{"compound": "LuGaO3", "space_group": "C2/m", "method": "PBE", "conduction-band effective mass [mₑ]": 0.34}
{"compound": "Ba2AlTaO6", "space_group": "P4/mmm", "system": "in the Sr2AlTaO6 lattice", "method": "PBEsol", "conduction-band effective mass [mₑ]": 0.39}
{"compound": "Cd2TiO4", "space_group": "Pbam", "method": "PBEsol", "conduction-band effective mass [mₑ]": 0.26}
{"compound": "Ga5Al3N8", "space_group": "Cm", "system": "ε_biax = +1.2% in the (001) plane", "method": "LDA", "conduction-band effective mass [mₑ]": 0.21}